Calculated properties

* the reaction N2H4* → NH2NH* + H* on Rh(111) precovered with 3.0 CH2CHCH2 per nm², 1.01 nm² cell: harmonic transition-state theory on optB88-vdW//rev-vdW-DF2 (remark: the same calculation in rev-vdW-DF2 missed its lab check on clean surfaces' barriers) log10 of the forward rate coefficient in s⁻¹ at 200 °C 6.4, log10 of the forward rate coefficient in s⁻¹ at 300 °C 7.3, log10 of the forward rate coefficient in s⁻¹ at 400 °C 8.0, log10 of the backward rate constant in site⁻¹ s⁻¹ at 300 °C and unit coverages 4.4
* surface reaction H2O* + Cl* → HCl* + OH* on the Si-terminated CoSi2(111) surface: harmonic transition-state theory on RPBE//rev-vdW-DF2 (remark: a lower minimum lies just before the saddle; no saddle was found on the path) log₁₀(k_1/s⁻¹), forward step, per site with θ = 1 for each adsorbed reactant, T = 200 °C 12.8, log₁₀(k_1/s⁻¹), forward step, per site with θ = 1 for each adsorbed reactant, T = 300 °C 12.9, log₁₀(k_1/s⁻¹), forward step, per site with θ = 1 for each adsorbed reactant, T = 400 °C 13.1
* the reaction AlHF* → AlF* + H* on Al/Rh-terminated RhAl(110): harmonic transition-state theory on RPBE//rev-vdW-DF2 (remark: a bond is so stretched that an adsorbate may be little more than its pieces) log10 of the forward rate coefficient in s⁻¹ at 200 °C 13.0, log10 of the forward rate coefficient in s⁻¹ at 300 °C 13.0, log10 of the forward rate coefficient in s⁻¹ at 400 °C 13.0
* the reaction COH* → CO* + H* on Co(0001): harmonic transition-state theory on rev-vdW-DF2 (remark: this method missed its lab check on barriers) log10 of the forward rate coefficient in s⁻¹ at 200 °C 3.8, log10 of the forward rate coefficient in s⁻¹ at 300 °C 5.4, log10 of the forward rate coefficient in s⁻¹ at 400 °C 6.5, log10 of the backward rate constant in site⁻¹ s⁻¹ at 300 °C and unit coverages -3.2
* dissociation of adsorbed HCN into adsorbed CN and H on Al(CH3)-precovered Al/Ni-terminated NiAl(110) (7.5 Al(CH3)/nm²), A = 0.94 nm²: harmonic transition-state theory on optB88-vdW//rev-vdW-DF2 (remark: the same calculation in rev-vdW-DF2 missed its lab check on clean surfaces' barriers; an adsorbed state may be short-lived; the barrier may be too high, as the path starts above the reactants' lowest state; the saddle has no imaginary mode on a rigid slab; the layer rearranges into a higher form than its reference, and a lower one may exist; may be too fast, as any rise to the separated fragments isn't counted) log10 of the forward rate coefficient in s⁻¹ at 200 °C -7.1, log10 of the forward rate coefficient in s⁻¹ at 300 °C -3.4, log10 of the forward rate coefficient in s⁻¹ at 400 °C -0.8
* the reaction BF3* → BF2* + F* on Ru(0001): harmonic transition-state theory on rev-vdW-DF2 (remark: this method missed its lab check on barriers) log10 of the forward rate coefficient in s⁻¹ at 200 °C 4.6, log10 of the forward rate coefficient in s⁻¹ at 300 °C 5.8, log10 of the forward rate coefficient in s⁻¹ at 400 °C 6.6, log10 of the backward rate constant in site⁻¹ s⁻¹ at 300 °C and unit coverages 10.7, log10 of the reaction probability per gas-surface collision at 300 °C -7.2
* surface reaction NH3(ads) + Br(ads) → NH2(ads) + HBr(ads) on N-terminated ε-TaN(10-11): harmonic transition-state theory on optB88-vdW//rev-vdW-DF2 (remark: the same calculation in rev-vdW-DF2 missed its lab check on barriers; probably too high; only an estimate, as no saddle converged) log₁₀(k_1/s⁻¹), forward step, per site with θ = 1 for each adsorbed reactant, T = 200 °C -5.7, log₁₀(k_1/s⁻¹), forward step, per site with θ = 1 for each adsorbed reactant, T = 300 °C -2.2, log₁₀(k_1/s⁻¹), forward step, per site with θ = 1 for each adsorbed reactant, T = 400 °C 0.2, log10 of the backward rate constant in site⁻¹ s⁻¹ at 300 °C and unit coverages 10.1
* *SiHF → *SiH + *F over Ir(111): harmonic transition-state theory on RPBE//rev-vdW-DF2 log10 of the forward rate coefficient in s⁻¹ at 200 °C -0.8, log10 of the forward rate coefficient in s⁻¹ at 300 °C 1.5, log10 of the forward rate coefficient in s⁻¹ at 400 °C 3.1, log10 of the backward rate constant in site⁻¹ s⁻¹ at 300 °C and unit coverages 11.8